First-principles data

At the DFT (r2SCAN) level, the (101) surface of TaON (space group P21) shows a specific surface energy of 1.6 J/m^2.

At the r2SCAN+rVV10 level, a (100) slab of CsTlF2 (cesium thallium fluoride) (space group P21/c, monoclinic) shows a specific surface energy of 0.2 J/m^2.

According to DFT (r2SCAN), Tl2TiF6 (thallium titanium fluoride) (space group P-3m1, trigonal) has a density ρ of 6.53 g/cm³, an energy above the lowest-energy combination of other phases of -41 meV per atom and a cohesive energy of 4.57 eV/atom.

According to DFT-PBEsol, Ni3ZnC (nickel zinc carbide) (space group Pm-3m, cubic) has a magnetic moment per atom of 0.0 μB/atom.

According to DFT (r2SCAN), C1 Re2 Si1 Th1 (space group Cmcm, orthorhombic) has a volume per atom of 16 Å3/atom.

At the DFT-PBE level, D0a NbNi3(010) (without spin polarization) shows a specific surface energy of 2.1 J/m^2.

At the PBEsol level, In2O3: In2O3 with 1 F and 2 H added, structure ed1db4 shows a ΔE vs. initial structure of 0.18 eV.

According to DFT-PBEsol, an isolated Sb atom in bulk Rh subjected to −1.5 GPa at 350 °C (remark: positive pressure is hydrostatic tension) has a solute-vacancy binding energy Eb of 0.428 eV, an exchange barrier of 0.887 eV and a relaxation volume of the impurity atom of 5.52 Å3.

At the DFT (r2SCAN) level, MgTiO2 (magnesium titanium oxide) (space group P63/mmc, hexagonal) shows a heat of formation of -2.8 eV/atom.

At the DFT (r2SCAN) level, Ge1 Hg2 O4 (space group Fddd, orthorhombic) shows a density ρ of 8.60 g/cm³, an energy above the lowest-energy combination of other phases of 2 meV per atom and a cohesive energy of 3.32 eV/atom.

At the DFT (r2SCAN) level, the Zr-Ir-Pt-Al compound ZrIr4Pt2Al3 (space group P4/mmm, tetragonal) shows a density ρ of 15.25 g/cm³, an energy above the lowest-energy combination of other phases of 17 meV per atom, a cohesive energy of 6.64 eV/atom and a DOS at EF of 0.30 per eV per atom.

At the BEEF-vdW level, Pb2BiTe4 (lead bismuth telluride) (space group R-3m, rhombohedral) (compare: mixture) shows an energy of formation ΔEf at the BEEF-vdW level of -0.254 eV/atom, a BEEF-vdW ensemble standard deviation of the formation energy of 0.051 eV/atom, a spread in the energy relative to the mixture of competing phases of 18 meV per atom and a share of ensemble functionals that energetically favor it over the mixture of competing phases of 0.0 %.

At the r2SCAN+U level, BaSrFe2O6 (barium strontium iron oxide) (space group P4/mmm, tetragonal) shows a heat of formation of -2.2 eV/atom.

According to PBEsol, AlN: AlN with 5 N added, in charge state +2, structure b41868 has a ΔE vs. initial structure of -0.14 eV.

According to DFT (r2SCAN), K5 N3 O10 (space group Imm2, orthorhombic) has a density ρ of 2.51 g/cm³, an energy above the lowest-energy combination of other phases of 51 meV per atom and a cohesive energy of 3.66 eV/atom.

According to r2SCAN, WS2, doped with 10^20.5 cm⁻³ Nb, grown at 1100 °C with anion share 0.8 and 10^−3 bar of hydrogen, annealed at 775 °C (remark: hydrogen from H2 or its compound with the anion, whichever gives it the lower chemical potential) has a log10 of the hole concentration in cm⁻³ of 20.50, a base-10 logarithm of the equilibrium solubility in cm⁻³ of 20.87 and a solute supersaturation Δμ of -0.277 eV.